DFT results

gaseous ReCl2, name: rhenium dichloride / ωB97M-V//ωB97X-D3(BJ) / positive-ion energy change on relaxing from the neutral's geometry -0.63 eV / energy of the optimised anion relative to the vertically formed anion -0.02 eV
gaseous AlBr3(thf), name: tribromo(tetrahydrofuran)aluminium / ωB97M-V//ωB97X-D3(BJ) / positive-ion energy change on relaxing from the neutral's geometry -0.74 eV
gaseous AlBr3(NCMe), name: (acetonitrile)tribromoaluminium / ωB97M-V//ωB97X-D3(BJ) / positive-ion energy change on relaxing from the neutral's geometry -0.65 eV / energy of the optimised anion relative to the vertically formed anion -1.22 eV
gaseous CdO, name: cadmium monoxide / ωB97M-V//ωB97X-D3(BJ) (remark: spin-contaminated; the neutral has a lower form) / positive-ion energy change on relaxing from the neutral's geometry -0.04 eV
gaseous Ru(allyl)(CO)2, name: (allyl)dicarbonylruthenium / ωB97M-V//ωB97X-D3(BJ) / positive-ion energy change on relaxing from the neutral's geometry -1.17 eV / energy of the optimised anion relative to the vertically formed anion -0.11 eV
gaseous Hf(NH2)2, name: diamidohafnium / ωB97M-V//ωB97X-D3(BJ) (remark: the spin-orbit correction may lower a closed shell slightly too much) / positive-ion energy change on relaxing from the neutral's geometry -0.26 eV
gaseous RhMe(CO), name: carbonyl(methyl)rhodium / ωB97M-V//ωB97X-D3(BJ) / positive-ion energy change on relaxing from the neutral's geometry -0.16 eV / energy of the optimised anion relative to the vertically formed anion -1.00 eV
gaseous InBr3(PMe3), name: tribromo(trimethylphosphine)indium / ωB97M-V//ωB97X-D3(BJ) / energy of the optimised cation (weakly bound fragments) relative to the cation at the neutral geometry -0.82 eV
gaseous Ru(EtCp)Et, name: ethyl(ethylcyclopentadienyl)ruthenium / ωB97M-V//ωB97X-D3(BJ) / positive-ion energy change on relaxing from the neutral's geometry -0.37 eV / energy of the optimised anion relative to the vertically formed anion -0.24 eV
gaseous RuF2, name: ruthenium difluoride / ωB97M-V//ωB97X-D3(BJ) / positive-ion energy change on relaxing from the neutral's geometry -0.24 eV / energy of the optimised anion relative to the vertically formed anion -0.10 eV
gaseous SiH3(OiPr), name: isopropoxysilane / ωB97M-V//ωB97X-D3(BJ) / positive-ion energy change on relaxing from the neutral's geometry -0.50 eV
gaseous InMe3(py), name: trimethyl(pyridine)indium / ωB97M-V//ωB97X-D3(BJ) / positive-ion energy change on relaxing from the neutral's geometry -1.06 eV / energy of the optimised anion relative to the vertically formed anion -0.33 eV
gaseous MoO2(NMe2), name: (dimethylamido)dioxomolybdenum / ωB97M-V//ωB97X-D3(BJ) / positive-ion energy change on relaxing from the neutral's geometry -0.32 eV / energy of the optimised anion relative to the vertically formed anion -0.14 eV
gaseous W(CO)2(NO), name: dicarbonyl(nitrosyl)tungsten / ωB97M-V//ωB97X-D3(BJ) / positive-ion energy change on relaxing from the neutral's geometry -0.49 eV
gaseous ZrS2, name: zirconium disulfide / ωB97M-V//ωB97X-D3(BJ) / positive-ion energy change on relaxing from the neutral's geometry -0.31 eV / energy of the optimised anion relative to the vertically formed anion -0.12 eV
gaseous SiF2(NHtBu), name: (tert-butylamido)difluorosilicon / ωB97M-V//ωB97X-D3(BJ) / positive-ion energy change on relaxing from the neutral's geometry -1.32 eV / energy of the optimised anion relative to the vertically formed anion -0.86 eV
gaseous Sn(OH)(acac), name: (acetylacetonato)(hydroxo)tin / ωB97M-V//ωB97X-D3(BJ) / positive-ion energy change on relaxing from the neutral's geometry -0.81 eV / energy of the optimised anion relative to the vertically formed anion -0.36 eV
gaseous AlFBr2, name: dibromofluoroaluminium / ωB97M-V//ωB97X-D3(BJ) / positive-ion energy change on relaxing from the neutral's geometry -0.52 eV / energy of the optimised anion relative to the vertically formed anion -1.05 eV
gaseous MoF2(NH2), name: amidodifluoromolybdenum / ωB97M-V//ωB97X-D3(BJ) / positive-ion energy change on relaxing from the neutral's geometry -0.49 eV
gaseous ZrMe4, name: tetramethylzirconium / ωB97M-V//ωB97X-D3(BJ) / positive-ion energy change on relaxing from the neutral's geometry -0.80 eV
gaseous ZrCpF3, name: (cyclopentadienyl)trifluorozirconium / ωB97M-V//ωB97X-D3(BJ) / positive-ion energy change on relaxing from the neutral's geometry -0.52 eV
gaseous CF3CH=CF2, name: 1,1,3,3,3-pentafluoropropene / ωB97M-V//ωB97X-D3(BJ) / positive-ion energy change on relaxing from the neutral's geometry -0.52 eV
gaseous MoCp(CO), name: carbonyl(cyclopentadienyl)molybdenum / ωB97M-V//ωB97X-D3(BJ) (remark: a ground state's spin is unsure) / positive-ion energy change on relaxing from the neutral's geometry -0.24 eV / energy of the optimised anion relative to the vertically formed anion -0.21 eV
gaseous OsMe3, name: trimethylosmium / ωB97M-V//ωB97X-D3(BJ) / positive-ion energy change on relaxing from the neutral's geometry -0.11 eV / energy of the optimised anion relative to the vertically formed anion 0.00 eV